First-principles data

K2AgSbO4 [I-4], +1% biaxial strain in the (001) plane by vdW-DF3-opt2 -> average volume per atom 18 Å³/atom
NaInP$_2$Se$_3$S$_3$ [P1, #1] by M08-SO -> calculated lowest direct band-gap energy E$_{dir}$ 4.739 eV